Simulation summary

MACE-MPA-0 (machine-learned potential) run on monoclinic HgZnSSe (Cc) finished: Hill shear modulus = 19.38 GPa, VRH-averaged elastic modulus E = 51.72 GPa, maximum phonon frequency at Γ (simulation cell) = 268.6 1/cm, mixing enthalpy with respect to I-42d Hg2SSe and I-42d Zn2SSe = 10.75 meV/atom, Poisson's ratio νH in the Hill approximation = 0.334, polycrystalline longitudinal sound velocity = 3.533 km s⁻¹